Computed values

amorphous InGaZnO4 of low density (5.53 g/cm³), O atom (of a hydroxyl; neighbours Ga at 1.95 Å (which has 4 O), Zn at 1.98 Å (4 O); H at 1.002 Å; 1.0 Å from the defect) at interstitial H (charge +1; as a hydroxyl; nearest metals Ga at 2.3 Å, Zn at 2.3 Å, Zn at 2.7 Å, Ga at 2.8 Å and In at 3.0 Å), 1 eV broadening, energy scale calibrated to ZnO's measured peak by r2SCAN with half a core hole (remark: such values missed their lab check; a learned potential made the glass) => O K-edge onset energy (σ = 0.25 Mb) 533.44 eV, intensity-weighted mean energy of the O K-edge absorption (528–548 eV) 540.04 eV, O K-edge XAS peak position (1st of 2 peaks) 537.3 eV, O K-edge photoabsorption peak location (no. 2 of 2) 540.5 eV